First-principles data

With HSE06 hybrid DFT, we obtain for Zr-site Sc in ZrP2O7 in Pnnm, no. 58 (remark: further charges may be stable; The perfect crystal gains by a distortion that a defect or a carrier set off in another calculation, so it is probably unstable at 0 K, and these numbers are for the undistorted form) a transition level above valence band (0/-1) of 0.65 eV and a transition level below conduction band (0/-1) of 5.42 eV. Calculations on a Zn monovacancy in spinel ZnGa2O4 in Fd-3m, no. 227 with HSE06 hybrid DFT (remark: further charges may be stable) yield a transition level above valence band (-1/-2) of 1.49 eV and a transition level below conduction band (-1/-2) of 2.91 eV. Calculations on the Ga-vacancy pair (Ga_Hf–V_O) in ordered Hf0.5Zr0.5O2 in Pc, no. 7 (alloy in an ordered configuration) with HSE06 hybrid DFT (remark: shallow levels aren't counted) yield a highest stable charge of 2 e and a lowest stable charge of -3 e. Calculations on the (112) face of LaIr2B2C in I4/mmm, no. 139 (B termination above LaIr2C) with r2SCAN meta-GGA yield a tensile surface stress averaged over directions of 2.0 N/m.